First-principles data

| compound | case | method | breaking Ge–H bond length [Å] | MBO of the breaking Ge–H bond | breaking H–N bond length [Å] | MBO of the breaking H–N bond | bond-forming Ge···N distance [Å] | MBO of the forming Ge–N bond |
|---|---|---|---|---|---|---|---|---|
| gas-phase TS for protolytic formation of GeH3NHN(CH3)2 from GeH4 and (CH3)2NNH2 with release of H2 | singlet pathway | ωB97X-D3(BJ) | 2.05 | 0.45 | 1.18 | 0.52 | 2.01 | 0.60 |